First-principles data

* ordered K2Mg0.5Zn0.5Sn in Pmma: DFT (r2SCAN) density 2.68 g/cm³, energy above competing phases 6 meV/atom, cohesive energy 1.88 eV/atom
* Na4FeO5 in I4: r2SCAN+U density 3.14 g/cm³
* Sr2BN2Cl in Pnma: DFT (r2SCAN) density 3.46 g/cm³, energy above competing phases -33 meV/atom, cohesive energy 5.15 eV/atom; vs measured: Sr2BN2Cl (orthorhombic): density = 3.501 g/cm³ (X-ray density)
* orthorhombic perovskite CaVO3: r2SCAN+U density 4.29 g/cm³, energy above competing phases -3 meV/atom; vs measured: density = 4.291 g/cm³ (perovskite type, X-ray cell volume)
* PtGeTe in P2_13: DFT (r2SCAN) density 10.52 g/cm³, energy above competing phases 29 meV/atom, cohesive energy 4.42 eV/atom
* SrPt2Ge2 in I4/mmm: DFT (r2SCAN) density 10.30 g/cm³, cohesive energy 4.97 eV/atom, states at Fermi level 0.49 per eV per atom
* Heusler Ru2TaAl in Fm-3m: DFT (r2SCAN) density 11.73 g/cm³, cohesive energy 6.87 eV/atom, states at Fermi level 0.01 per eV per atom
* Na3MnNbO5 in P-1: r2SCAN+U density 4.22 g/cm³, energy above competing phases 28 meV/atom